Crystal; Symmetry; Case; Method; Theoretical E_g [eV]
Ti6CN5; R32; -; HSE06; 0.00
FHLa₂SeTe; #44; -; DSH; 2.21
CrTa₃; #123; (100) plane strained biaxially by +1%; HSE06; 0.00
ordered Si₀.₄₃₇₅Ge₀.₅₆₂₅; #156; [0001] axis strained by +2.4%, remaining dimensions unchanged; HSE06; 0.66
Cu2GaBTe4; I-4; +1% uniaxial strain along [100]; LDA; 0.70
MgSe₅Sr₄; #166; -; PBEsol; 1.98
CaHfO3; C2/m; -; PBE0+SOC; 5.95
HfSe2Br2; C2/m; -; HSE03+SOC; 1.88